Calculated properties

We ran r²SCAN+rVV10 on the band of the O-H stretch of OH bonded to Hf and Si (one mode per cell) at the reacting site before the step Hf-O-H* + Hf(NMe2)4 → Hf-O-Hf(NMe2)3* + HNMe2 (earlier: HfCl4 binds at O-H and loses Cl as HCl, then H2O replaces the grafted group's Cl with OH, releasing HCl (three times)) on α-cristobalite SiO2(101) with a single-silanol density of 4.9 nm⁻² (A_cell = 1.6 nm²) (remark: such values missed their lab check in r2SCAN+rVV10) and found that its harmonic normal-mode frequency is 3693 cm^-1, its anharmonic wavenumber ν̃_anh (Morse approximation) is 3501 cm^-1 and its ω_harm (D in place of H) is 2688 cm^-1.